DFT results

- SO2/α-cristobalite SiO2(101), single-silanol density 4.9 nm⁻², coverage 0.61 per nm², intact: r2SCAN+rVV10 (remark: this method missed its lab check) adsorption energy (negative if bound) -0.54 eV